Calculated properties

Within revPBE, scandium niobate in P4̄m2 is found to have a hole effective mass (harmonic mean over directions) of 1.335 m_e.
cuprous aluminum tetrachloride in P2/m (-2.4% uniaxial strain along [100]) was studied in DFT (LDA), where its electron band mass equals 0.42 m_e.
2H-SnS2 in P-3m1 (+0.5% biaxial strain in the (0001) plane) was studied in PBE+D3(BJ), where its energy relative to the unstrained structure equals 0.442 meV per atom and its avg. in-plane stress (+ = tension) equals 0.718 GPa.
Within revTPSS, W3GeSi5 in Cm is found to have a density of states within about 0.2 eV of the Fermi energy of 0.094 states/eV per atom.
AlInAsSb in Pm was studied in DFT (PBE), where its mean atomic volume equals 29.6 Å3/atom.
Within DFT (PBEsol), RuZrSr₂O₆ in C2/m (-0.75% uniaxial strain along [100]) is found to have a magnetic moment per atom of 0.20 Bohr magnetons per atom.
ordered Ge₀.₃₇₅Si₀.₆₂₅ in Amm2 was studied in WC (remark: doubtful: the gap is so narrow that the bands may be inverted), where its electron band mass equals 0.33 m_e.
Within rev-vdW-DF2, Pt₂NbSe₆ in P3̄m1 (+3.6% shear strain between [1-100] and [0001]) is found to have a density of states within about 0.2 eV of the Fermi energy of 0.374 states/eV per atom, an energy relative to the unstrained structure of 1.807 meV per atom and a σ_shear of 0.710 GPa.